Computed values

MS-B86bl gives a neutral Cr-on-Co antisite in Mg2CrCo3S8 [R-3m] (28-atom cell, from the pure elements) (remark: not the ground state; doubtful: it includes the strain energy of another functional's geometry) a formation energy E$_{f}$ of -1.0 eV.
r2SCAN+D3(BJ) gives I replacing Te (site 2 of 3) in HfPd$_{2}$Te$_{6}$ [No. 164] (1 in 24) a D(E) averaged from about 0.4 eV below to about 0.4 eV above E$_{F}$ of 0.454 states/eV per atom.
MS-PBEl predicts that Cr$_{7}$Ge [No. 229] (far pair) (remark: doubtful: the reference from which the result counts may be unsound) has a pair interaction energy E$_{int}$ (negative values indicate attraction) of 2.823 eV.
r2SCAN+SOC predicts that Ti$_{6}$Pb$_{2}$O [No. 164] has a D(E) averaged from about 0.4 eV below to about 0.4 eV above E$_{F}$ of 0.937 states/eV per atom.